Compound & Method & Remark & Formation energy E$_f$ with respect to gaseous CH$_4$, NH$_3$ and H$_2$ [eV] \\
\hline
CH3NC(CH3)NC adsorbed on Ru(10-15) & optB88-vdW//rev-vdW-DF2 & the same calculation in rev-vdW-DF2 missed its lab check & 3.16 \\